Computed values

| crystal | space group | case | method | cubic anharmonic force as a percentage of the harmonic force at classical thermal displacements | percent of heat-carrying phonon scattering due to four-phonon processes | percentage contribution of tunneling to thermal conductivity |
|---|---|---|---|---|---|---|
| Li2NiW2O8 | P-1 | at 600 K | r2SCAN+U | 21 | 12 | 20 |
| AgMnF6 | P-1, No. 2 | for T = 300 K | r2SCAN+U | 18 | 22 | 10 |
| SrSn(PO4)2 | C2/c, No. 15 | for T = 600 K | r²SCAN | 19 | 20 | 29 |
| Mn2CoGa | Imm2, No. 44 | for T = 600 K | r²SCAN | 20 | 16 | 4 |
| SrMg2O3 | Immm, No. 71 | for T = 300 K | r²SCAN | 14 | 9 | 3 |
| AgGaSnS4 | I-4, No. 82 | for T = 300 K | r2SCAN+rVV10 | 19 | 24 | 2 |
| Sr2PdSn2O8 | C2/m, No. 12 | for T = 300 K | r²SCAN | 15 | 3 | 2 |
| Ba3CoScO6 | R-3c, No. 167 | for T = 600 K | r2SCAN+U | 19 | 8 | 14 |
| Dy3CuGeS7 | P63 | at 600 K | r²SCAN | 24 | 15 | 23 |
| alpha-Mg2V2O7 | - | for T = 600 K | r²SCAN | 21 | 8 | 24 |
| Sb2S3 | P21/c | at 300 K | r2SCAN+rVV10 | 18 | 10 | 7 |
| Mg2Sc3CrS8 | R-3m, No. 166 | for T = 300 K | r²SCAN | 18 | 6 | 3 |
| RuSn2 | I4/mcm, No. 140 | for T = 300 K | r²SCAN | 20 | 11 | 7 |
| AuAlS2 | P63/mmc, No. 194 | for T = 300 K | r²SCAN | 17 | 10 | 1 |
| SrYCuS3 | P21/m | at 300 K | r²SCAN | 20 | 10 | 8 |
| Ti3SeCl7 | P3, No. 143 | for T = 300 K | r2SCAN+U+rVV10 | 19 | 8 | 5 |